Computed values

r²SCAN predicts that LiMgPt6 (Fm-3m) has an E_form of -0.53 eV per atom.

r²SCAN gives Cs8NaYZr3As8 (P222) an E_form of -0.88 eV per atom.

r²SCAN predicts that monoclinic gallium vanadate (Pc, monoclinic) has an E_form of -2.29 eV per atom.

r²SCAN predicts that tetragonal Li₁₀Ca₉La₆Mg₄Au₁₆Te₁₅ (P4/mmm, tetragonal) has an E_form of -1.21 eV per atom.

r²SCANh predicts that orthorhombic MnV₅O₁₂ (Amm2, orthorhombic) has an E_form of -2.57 eV per atom.

r²SCAN predicts that tetragonal La₄Al₃ (I4/mmm, tetragonal) has an E_form of -0.32 eV per atom.

r²SCAN predicts that orthorhombic Si₂P₂S (Imm2, orthorhombic) has an E_form of -0.33 eV per atom.

r²SCAN predicts that MgWSiN4 (R-3) has an E_form of -0.89 eV per atom.